Co2Ni3Ir (space group Cmmm) / DFT (r2SCAN) / average Bader charge of Co: 0.28 e / average Bader charge of Ni: 0.02 e / average Bader charge of Ir: -0.64 e
In2Ga8Al (space group P4/mmm, no. 123) / DFT (r2SCAN) / average Bader charge of In: 0.24 e / average Bader charge of Ga: -0.20 e / average Bader charge of Al: 1.09 e
ThMgSn (space group I4/mmm, no. 139) / DFT (r2SCAN) / average Bader charge of Th: 1.27 e / average Bader charge of Mg: 1.18 e / average Bader charge of Sn: -2.45 e
Bi2FeTiO6 (space group P1, no. 1) / r2SCAN+U / average Bader charge of Bi: 1.95 e / average Bader charge of Fe: 1.47 e / average Bader charge of Ti: 2.34 e / average Bader charge of O: -1.29 e
Cs10Te4S (space group I4/m) / r2SCAN+rVV10 / average Bader charge of Cs: 0.74 e / average Bader charge of Te: -1.47 e / average Bader charge of S: -1.52 e
Ba2AuZn3Ge4 (space group P-4m2) / DFT (r2SCAN) / average Bader charge of Ba: 1.25 e / average Bader charge of Au: -0.76 e / average Bader charge of Zn: 0.09 e / average Bader charge of Ge: -0.50 e
HfNb2AlC2 (space group P6_3/mmc, no. 194) / DFT (r2SCAN) / average Bader charge of Hf: 1.94 e / average Bader charge of Nb: 1.10 e / average Bader charge of Al: -0.27 e / average Bader charge of C: -1.94 e
C7H5FN3S4 (space group P-42_1m, no. 113) / r2SCAN+rVV10 / average Bader charge of C: 0.41 e / average Bader charge of H: 0.04 e / average Bader charge of N: -1.33 e / average Bader charge of S: 0.40 e / average Bader charge of F: -0.68 e